Ir(111), with a quarter layer of O in fcc hollows (2×2), C atom (bonded to 3 H and C) of intact adsorbed (1,5-cyclooctadiene)(ethylcyclopentadienyl)iridium, coverage 0.98 per nm² by r²SCAN ΔSCF on r²SCAN+rVV10 geometries (remark: its lab check passed, but had no case like this; the hole is probably overscreened in this small cell) -> BE(C 1s) relative to the Fermi edge with single-line experimental calibration 284.94 eV